{"compound": "amorphous phase of In-Ga-Zn-O with 1:1:2 cation stoichiometry", "system": "O atom (bonded to 1 In and 3 Zn; 3.59 Å from the defect) at an O vacancy holding one H (charge +1; as H on metal; the missing O was bonded to 1 In, 1 Ga and 2 Zn; nearest metals Zn at 1.9 Å, Ga at 1.9 Å, In at 2.2 Å, Zn at 2.4 Å and In at 3.4 Å)", "method": "LAK on r²SCAN geometries", "remark": "such values missed their lab check; a learned potential made the glass", "¹⁷O quadrupole coupling C_Q (eQV_zz/h) [MHz]": 1.64}
{"compound": "otherwise H-covered Si(001)-2×1", "system": "reaction SiHCl3(g) → SiCl3* + H* (dissociative adsorption) at neighbouring atoms of two dimers in one row (bare Si and bare Si), 2.36 nm² cell", "method": "r²SCAN+rVV10", "ΔZPE‡ (transition state minus adsorbed state) [eV]": -0.05, "ΔZPE of the transition state relative to the separated reactants [eV]": -0.05, "zero-point energy correction to the adsorption energy before reaction [eV]": 0.00, "ZPE correction to the reaction energy, separated reactants → product [eV]": 0.02}
{"compound": "N-doped amorphous In-Zn-O (one N_O, In:Zn = 1:1)", "system": "O site originally coordinated by three Zn (1.92, 1.96, 2.04 Å) and one In (2.21 Å), EF at the CBM, referenced to ½N₂ and ½O₂", "method": "DD-PBE0", "remark": "a learned potential made the glass; not checked against measurements, and a related check on crystals missed; a single hole may be bound too weakly; one site in one model", "ΔEf (charge 0) [eV]": 4.72}
{"compound": "amorphous Ga2O3", "system": "O atom (bonded to 3 Ga; 3.01 Å from the defect) at interstitial H (charge +1; as a hydroxyl; nearest metals Ga at 2.4 Å, Ga at 2.6 Å, Ga at 2.6 Å, Ga at 3.1 Å and Ga at 3.4 Å)", "method": "HSE06 on r²SCAN geometries", "remark": "such values missed their lab check; a learned potential made the glass; includes a lasting rearrangement of the glass", "¹⁷O quadrupole coupling C_Q (eQV_zz/h) [MHz]": 5.30}